Crystal	Symmetry	Method	Result
barium gallium antimonide Ba$_{2}$GaSb$_{2}$	No. 72	r²SCAN+rVV10	interband ε$_{2}$ at 0.5 eV 6.2; interband ε$_{2}$ at 0.75 eV 10; interband ε$_{2}$ at 1 eV 10; interband ε$_{2}$ at 1.25 eV 7.0; interband ε$_{2}$ at 1.5 eV 6.6; interband ε$_{2}$ at 2 eV 8.9
lanthanum rhodium aluminum silicide La$_{2}$Rh$_{3}$AlSi$_{4}$	No. 115	r2SCAN	interband ε$_{2}$ at 3 eV 11; interband ε$_{2}$ at 5 eV 9.0
Sc4SnAsSe2	P2/m	r2SCAN	interband ε$_{2}$ at 0.5 eV 8.3; interband ε$_{2}$ at 0.75 eV 7.8; interband ε$_{2}$ at 1 eV 10; interband ε$_{2}$ at 1.25 eV 10; interband ε$_{2}$ at 1.5 eV 13; interband ε$_{2}$ at 2 eV 12
copper germanide Cu$_{5}$Ge$_{2}$	No. 166	r2SCAN	interband ε$_{2}$ at 0.5 eV 92; interband ε$_{2}$ at 0.75 eV 29; interband ε$_{2}$ at 1 eV 11; interband ε$_{2}$ at 1.25 eV 6.1; interband ε$_{2}$ at 1.5 eV 3.9; interband ε$_{2}$ at 2 eV 2.1
niobium gallium nitride Nb$_{2}$GaN	No. 194	r2SCAN	interband ε$_{2}$ at 0.5 eV 24; interband ε$_{2}$ at 0.75 eV 34; interband ε$_{2}$ at 1 eV 26; interband ε$_{2}$ at 1.25 eV 26; interband ε$_{2}$ at 1.5 eV 24; interband ε$_{2}$ at 2 eV 33
BaYMg$_{2}$ intermetallic	No. 123	r2SCAN	interband ε$_{2}$ at 0.5 eV 56; interband ε$_{2}$ at 0.75 eV 41; interband ε$_{2}$ at 1 eV 25; interband ε$_{2}$ at 1.25 eV 18; interband ε$_{2}$ at 1.5 eV 15; interband ε$_{2}$ at 2 eV 11
AgAu6Zn5	Cmmm	r2SCAN	interband ε$_{2}$ at 0.5 eV 96; interband ε$_{2}$ at 0.75 eV 37; interband ε$_{2}$ at 1 eV 16; interband ε$_{2}$ at 1.25 eV 7.5; interband ε$_{2}$ at 1.5 eV 5.1; interband ε$_{2}$ at 2 eV 5.9
Mg$_{4}$NiZn intermetallic	No. 140	r2SCAN	interband ε$_{2}$ at 0.5 eV 36; interband ε$_{2}$ at 0.75 eV 47; interband ε$_{2}$ at 1 eV 59; interband ε$_{2}$ at 1.25 eV 36; interband ε$_{2}$ at 1.5 eV 26; interband ε$_{2}$ at 2 eV 18
SrNiCu2Ga4	R-3m	r2SCAN	interband ε$_{2}$ at 0.5 eV 38; interband ε$_{2}$ at 0.75 eV 28; interband ε$_{2}$ at 1 eV 28; interband ε$_{2}$ at 1.25 eV 20; interband ε$_{2}$ at 1.5 eV 15; interband ε$_{2}$ at 2 eV 11
yttrium copper silicide Y$_{3}$Cu$_{2}$Si$_{4}$	No. 12	r2SCAN	interband ε$_{2}$ at 0.5 eV 39; interband ε$_{2}$ at 0.75 eV 27; interband ε$_{2}$ at 1 eV 21; interband ε$_{2}$ at 1.25 eV 20; interband ε$_{2}$ at 1.5 eV 19; interband ε$_{2}$ at 2 eV 16
Sr2MgIn2	C2/m	r2SCAN	interband ε$_{2}$ at 0.5 eV 44; interband ε$_{2}$ at 0.75 eV 23; interband ε$_{2}$ at 1 eV 20; interband ε$_{2}$ at 1.25 eV 23; interband ε$_{2}$ at 1.5 eV 23; interband ε$_{2}$ at 2 eV 15
ZrRhPtZn intermetallic	No. 119	r2SCAN	interband ε$_{2}$ at 3 eV 14; interband ε$_{2}$ at 5 eV 12
LaCu4Al	Cmmm	r2SCAN	interband ε$_{2}$ at 0.5 eV 102; interband ε$_{2}$ at 0.75 eV 64; interband ε$_{2}$ at 1 eV 44; interband ε$_{2}$ at 1.25 eV 28; interband ε$_{2}$ at 1.5 eV 20; interband ε$_{2}$ at 2 eV 8.5
Y$_{3}$ZrNi$_{8}$ intermetallic	No. 160	r2SCAN	interband ε$_{2}$ at 3 eV 15; interband ε$_{2}$ at 5 eV 7.8
Ca2Cu6P5	I4/mmm	r2SCAN	interband ε$_{2}$ at 3 eV 12; interband ε$_{2}$ at 5 eV 8.6
YMg$_{3}$Pd$_{12}$ intermetallic	No. 123	r2SCAN	interband ε$_{2}$ at 3 eV 12; interband ε$_{2}$ at 5 eV 5.9